Computed values

A 2D slab of tetragonal PbF4 [I4/mmm, no. 139] (1 layer) was studied in PBE+D3(BJ), where its me* equals 1.04 m_e. A Be_i^0 center in trigonal Be2YTaSi2 [P-3m1, no. 164] (24-atom cell) was studied in PBEsol, where its mean density of states in a window of roughly ±0.4 eV centred on EF equals 0.261 states/eV per atom. monoclinic ordered Ge0.8Si0.2 [C2/m, no. 12] was studied in PBE, where its cell length a equals 13.36 Å, its lattice constant b equals 4.035 Å, its length of lattice vector c equals 9.874 Å, its mass density equals 4.568 g/cm^3, its average nearest-neighbour interatomic distance equals 2.445 Å and its β (conventional cell) equals 119.5 °. Within HSE06@PBE, the (11-20) surface of InGaAlN3 [P3m1] (6.5 Å film) is found to have a theoretical minimum direct band gap of 2.256 eV. orthorhombic In4N3P [Pmm2, no. 25] was studied in r²SCAN, where its cell length a equals 3.691 Å, its lattice constant b equals 7.449 Å and its length of lattice vector c equals 5.167 Å. trigonal La2LuScO6 [P3m1, no. 156] was studied in SevenNet-0 (machine-learned potential) (remark: doubtful: the cell and its end members may not have kept one structure), where its mixing enthalpy with respect to P3m1 LaLuO3 and P3m1 LaScO3 equals 4.520 meV/atom. A Zn_Si center in monoclinic ordered NiGe0.5Si0.5 [P21/m, no. 11] (1 in 8) was studied in PBEsol, where its ΔE_sub equals 0.85 eV. The (11-20) surface of In2CTe [R3m] (5.9 Å film) was studied in PBEsol, where its average nearest-neighbour interatomic distance equals 2.328 Å, its vertical distance between the film's topmost and bottommost nuclei equals 4.729 Å and its smallest interatomic separation equals 2.116 Å. Li4Pt4ZnGa7 [Immm] (close pair) was studied in PBEsol, where its closest separation of the Zn atom pair equals 3.015 Å. Within PBE+rVV10L, orthorhombic Na2BiSbSe4 [Imma, no. 74] (remark: doubtful: it includes the strain energy of another functional's geometry) is found to have an E_f of -0.69 eV per atom. Within r²SCAN, the monoclinic PtPdGeSi (0 1 0) surface [P21/m, no. 11] (7.2 Å film) is found to have an electron work function of 4.77 eV. An I_Te center in trigonal ZrTe2 [P-3m1, no. 164] (under -0.75% of biaxial strain in the (0001) plane, 1 in 18) was studied in LDA (remark: doubtful: it includes the strain energy of another functional's geometry), where its ΔE_sub equals -0.93 eV. Mg2CdZnS2O2 [Pm] was studied in r²SCAN (remark: doubtful: it includes the strain energy of another functional's geometry), where its E_f equals -1.65 eV per atom. Within PBE, a P_S center (next to 3 Sb) in hexagonal SbNbS4 [P-6m2, no. 187] (1 in 16) (remark: doubtful: it includes the strain energy of another functional's geometry) is found to have a ΔE_sub of 0.58 eV. Within revPBE, a Ta_Hf center in hexagonal ordered Hf0.5Zr0.5 [P-6m2, no. 187] (12.5% Ta) is found to have a mean density of states in a window of roughly ±0.4 eV centred on EF of 1.073 states/eV per atom. the T2-MgAl2C2 (10-11) surface (10.5 Å film) was studied in PBEsol+D3, where its electron affinity (EA) equals 2.00 eV.